| crystal | case | method | remark | result |
|---|---|---|---|---|
| CH3CH(CH3)OH* dissociation to CH3C(CH3)OH* and H* on Rh(111) with 1.9 preadsorbed methylcyclopentadienyl groups per nm² | 1.57 nm² cell | r²SCAN+rVV10//rev-vdW-DF2 | the same calculation in rev-vdW-DF2 missed its lab check on clean surfaces' barriers; the slab's lower magnetic state isn't used | activation barrier relative to the adsorbed reactant 0.79 eV |
| reaction Ir(EtCp)(chd)* → Ir(chd)* + (EtCp)* on Ir(111) precovered with 5.6 CO per nm² | 1.61 nm² cell, chd: 1,3-cyclohexadiene | RPBE//rev-vdW-DF2 | DFT didn't follow the whole path; the saddle is mainly another motion than the bond's breaking; the reactant is unbound in this method, so this means little | activation barrier relative to the adsorbed reactant 1.94 eV |
| N2H4* → 2 NH2* on Cl-precovered Mo(321) (7.2 Cl/nm²) | 1.11 nm² cell | RPBE//rev-vdW-DF2 | - | activation barrier relative to the adsorbed reactant 0.70 eV; reverse activation barrier from the separately adsorbed products 3.27 eV; TS energy shift, covered minus clean surface, gas-referenced 0.93 eV |
| reaction Ru(cymene)(chd)* → Ru(cymene)* + chd* on Ru(10-15) precovered with 5.9 NH per nm² | 1.69 nm² cell, chd: 1,3-cyclohexadiene, cymene: p-cymene | rev-vdW-DF2 | this method missed its lab check on clean surfaces' barriers; the layer rearranges into a higher form than its reference, and a lower one may exist; an adsorbate's ring lies on the surface, and has nearly left its metal; an adsorbed state may be short-lived; the search may have missed a lower arrangement of the layer | activation barrier relative to the adsorbed reactant 0.20 eV |
| the reaction SiH3Cl* → SiH3* + Cl* on Ni/Si-terminated NiSi(111) precovered with 1.9 dmap per nm² | 1.54 nm² cell, dmap: 1-dimethylamino-2-propoxide | r²SCAN+rVV10//rev-vdW-DF2 | the same calculation in rev-vdW-DF2 missed its lab check on clean surfaces' barriers; the layer has a lower arrangement that the search missed; the barrier may be too low, as DFT didn't follow the whole path | activation barrier relative to the adsorbed reactant 0.11 eV; reverse activation barrier from the separately adsorbed products 1.26 eV; apparent activation energy relative to the gas-phase reactant -0.74 eV |
| reaction Zr(CH3O)(MeCp)2(CH3)* → Zr(CH3O)(MeCp)2* + CH3* on Al-terminated D023-ZrAl3(110) | - | optB88-vdW//rev-vdW-DF2 | the same calculation in rev-vdW-DF2 missed its lab check | activation barrier relative to the adsorbed reactant 0.47 eV; apparent activation energy relative to the gas-phase reactant -1.00 eV |
| the reaction MoOCl4* → MoCl4* + O* on Si-terminated tetragonal MoSi2(112) precovered with 3.2 N(CH3)2 per nm² | 1.24 nm² cell | r²SCAN+rVV10//rev-vdW-DF2 | the same calculation in rev-vdW-DF2 missed its lab check on clean surfaces' barriers; only an estimate, as no saddle converged | activation barrier relative to the adsorbed reactant 0.31 eV; apparent activation energy relative to the gas-phase reactant -2.87 eV |
| the reaction SiF3* → SiF2* + F* on Pt(111) | - | RPBE//rev-vdW-DF2 | - | activation barrier relative to the adsorbed reactant 1.87 eV |
| surface reaction Al(CH3)3* → Al(CH3)2* + CH3* on NiAl(110) (Al/Ni termination) precovered with 1.2 iPr-dad/nm² | 1.64 nm² cell, iPr-dad: 1,4-diisopropyl-1,4-diazabutadiene | RPBE//rev-vdW-DF2 | the reactant is unbound in this method, so this means little | activation barrier relative to the adsorbed reactant 0.25 eV |
| TiBr2(ads) → TiBr(ads) + Br(ads) on C54-TiSi2(131) (Si/Ti termination, a < b < c) | - | optB88-vdW//rev-vdW-DF2 | the same calculation in rev-vdW-DF2 missed its lab check; the saddle has no imaginary mode on a rigid slab | activation barrier relative to the adsorbed reactant 0.96 eV |
| reaction Ru(chd)(CO)3* → Ru(cyclo[CH2CHCHCHCHCH])(CO)3* + H* on Al-terminated RuAl(100) precovered with 16.1 H per nm² | 1.61 nm² cell, chd: 1,3-cyclohexadiene | RPBE//rev-vdW-DF2 | - | activation barrier relative to the adsorbed reactant 1.10 eV |
| splitting of Ta(CH3)3Cl2* into Ta(CH3)2Cl2* and CH3* on the silicon-terminated (10-12) face of TaSi2 already carrying 17.7 adsorbed tantalum atoms per square nanometer | 1.53 nm² cell | optB88-vdW//rev-vdW-DF2 | the same calculation in rev-vdW-DF2 missed its lab check on clean surfaces' barriers; the surface itself rearranges; it may split as it lands; the layer has a lower arrangement that the search missed; the saddle is mainly another motion than the bond's breaking | activation barrier relative to the adsorbed reactant 0.44 eV |